Formula; Symmetry; Method; Result
NbPd; C2/m, no. 12; r2SCAN meta-GGA; "unit-cell parameter a 9.247 angstrom; unit-cell parameter b 2.860 angstrom; c 5.066 angstrom; crystal density 10.08 g/cc; mean NN distance 2.694 angstrom; conventional unit cell angle β 101.4 degrees"
BaTiH4; R-3m; r2SCAN meta-GGA; "unit-cell parameter a 3.535 angstrom; c 19.57 angstrom; crystal density 4.451 g/cc; mean NN distance 2.029 angstrom; minimum atomic pair distance r_min 1.838 angstrom"